{"formula": "vanadium zinc nitride (V3ZnN)", "sg": "#221", "case": "no spin", "xc": "r2SCAN meta-GGA", "energy of formation [eV per atom]": -0.57}
{"formula": "Bi2CaSiO6", "sg": "#14", "xc": "r2SCAN meta-GGA", "energy of formation [eV per atom]": -2.25}
{"formula": "Au3SeF", "sg": "#1", "xc": "r²SCAN+rVV10", "energy of formation [eV per atom]": -0.34}
{"formula": "Sr2SbF", "sg": "#12", "xc": "r2SCAN meta-GGA", "energy of formation [eV per atom]": -2.22}
{"formula": "magnesium oxide (Mg5O3)", "sg": "#166", "xc": "r2SCAN meta-GGA", "energy of formation [eV per atom]": -2.10}
{"formula": "iron nickel silicide (Fe11Ni9Si12)", "sg": "#38", "xc": "GGA-PBEsol", "energy of formation [eV per atom]": -0.48}
{"formula": "nickel titanium niobium nitride (NiTi2NbN5)", "sg": "#8", "xc": "r2SCAN meta-GGA", "energy of formation [eV per atom]": -1.09}
{"formula": "Ag3SbS4", "sg": "#121", "xc": "r²SCAN+rVV10", "energy of formation [eV per atom]": -0.15}